DFT results

Calculations on palladium-site zinc (11-fold site) in Pd<sub>5</sub>AuAs (palladium gold arsenide) (P4/mmm) (1 in 20) with BEEF-vdW yield a density of states within about 0.4 eV of the Fermi level of 0.480 states/eV per atom.
Calculations on IrB<sub>2</sub> (iridium boride) (Pmmn) with MS-PBEl yield a density of states within about 0.2 eV of the Fermi level of 0.264 states/eV per atom.
With HSE, we obtain for the (0 0 1) surface of Ni-Fe compound NiFe (I4<sub>1</sub>/amd) (12.4 Å film) (remark: doubtful) a density of states within about 0.2 eV of the Fermi level of 0.204 states/eV per atom and a spin polarisation near the Fermi level of -7.90 %.
With r2SCAN+SOC, we obtain for a neutral iridium-on-germanium antisite defect (site 3 of 3) in La<sub>2</sub>Ir<sub>3</sub>RhGe<sub>4</sub> (lanthanum iridium rhodium germanide) (P-4m2) (30-atom cell, from the pure elements) (remark: doubtful: it includes the strain energy of another functional's geometry) a defect formation energy of 1.96 eV.
With r2SCAN+SOC, we obtain for the Ti-Nb-W-Al compound TiNbWAl (F-43m) a theoretical band gap of 0.00 eV.
With vdW-DF-C09, we obtain for the (0 0 1) surface of Mn-Fe-Co compound Mn<sub>6</sub>FeCo<sub>5</sub> (Immm) (5.9 Å film) (remark: doubtful: it includes the strain energy of another functional's geometry) a surface energy of 3.20 J/m2.
With WC, we obtain for the (0 1 0) surface of TlSbO<sub>4</sub> (Cmmm) (10.8 Å film) an electron affinity of 6.97 eV.
With HSE06+D3, we obtain for a two-dimensional crystal of Po<sub>2</sub>Bi<sub>2</sub>S (R-3m) (1 layer) an electron affinity of 4.16 eV.
With HSE, we obtain for a neutral rhodium vacancy defect in V-Rh-Pd compound V<sub>6</sub>RhPd (Pm-3) (32-atom cell, from the pure elements) (remark: doubtful: it includes the strain energy of another functional's geometry) a defect formation energy of 5.22 eV.
Calculations on the (1 0 0) surface of Al<sub>2</sub>MoO<sub>6</sub> (aluminum molybdenum oxide) (P4<sub>2</sub>/mnm) (4.5 Å film) with GGA-PBEsol yield an ionization energy of 7.51 eV.
With SevenNet-l3i5 (machine-learned potential), we obtain for a neutral cobalt-on-manganese antisite defect in Mn-Co-Al compound Mn<sub>2</sub>CoAl<sub>3</sub> (P4/mmm) (24-atom cell, from the pure elements) a defect formation energy of -0.34 eV.
With mBEEF, we obtain for La<sub>6</sub>In<sub>2</sub>N (lanthanum indium nitride) (Fm-3m) a density of states within about 0.2 eV of the Fermi level of 0.734 states/eV per atom.
Calculations on the Cs-Rb-Ag-Bi compound CsRb<sub>2</sub>Ag<sub>3</sub>Bi<sub>2</sub> (R-3m) with r²SCAN yield an energy of formation of -0.35 eV/atom.
Calculations on a two-dimensional crystal of Bi<sub>5</sub>SbS<sub>4</sub>Te<sub>5</sub> (Cm) (1 layer) with PET-OMat-S+D3(BJ) (machine-learned potential) yield a cleavage energy of 0.36 J/m2.
With MS0, we obtain for Zn8S3O2SeTe2 (Pmm2) a density of states within about 0.4 eV of the Fermi level of 0.096 states/eV per atom.
Calculations on the Hf-Rh-Co-Ga compound HfRhCoGa (F-43m) with r²SCAN yield a density of states within about 0.2 eV of the Fermi level of 0.278 states/eV per atom, a mean Fermi velocity of 5.023 10⁵ m/s, a spin polarisation near the Fermi level of 91.52 % and a largest spin moment on one atom of 1.164 μB.
Calculations on a (10-10) slab of La-Ga-Sn compound La<sub>6</sub>GaSn<sub>2</sub> (about 7 Å thick (on the ordered crystal's own axes)) with PBEsol+SOC yield a density of states within about 0.2 eV of the Fermi level of 1.382 states/eV per atom.
Calculations on a (0001) slab of Fe (about 8 Å thick, with In for the outermost Fe) with HSE yield a net moment of 1.37 μB/atom.
With PBEsol+SOC, we obtain for chlorine-site oxygen (next to 1 Mg and 2 Mn) in a sheet of Mg<sub>2</sub>MnCl<sub>6</sub> (magnesium manganese chloride) (1 in 18) a net spin moment of the cell of 14 μB, a largest spin moment on one atom of 4.429 μB and a largest orbital moment on one atom, in size of 0.003 μB.
Calculations on a (110) film of Ru3Ir2NiAl2 (about 8 Å thick (on the ordered crystal's own axes), with Ti for the outermost Al) with r²SCAN yield a work function of 4.85 eV.
Calculations on selenium-site phosphorus in NaYSSe (R3m) (1 in 7) with HISS yield a net spin moment of the cell of 1 μB.
With PET-MAD-S 1.6 (machine-learned potential), we obtain for the (11-20) surface of MoSiC<sub>2</sub> (R3m) (4.6 Å film) a surface energy of 2.05 J/m2.
With HSE, we obtain for Ba<sub>3</sub>MoO<sub>6</sub> (barium molybdenum oxide) (C2/m) a shortest distance between two atoms of 1.915 Å.
With SevenNet-l3i5 (machine-learned potential), we obtain for the (10-10) surface of InTeS2 (R-3m) (10.9 Å film) a surface energy of 0.22 J/m2.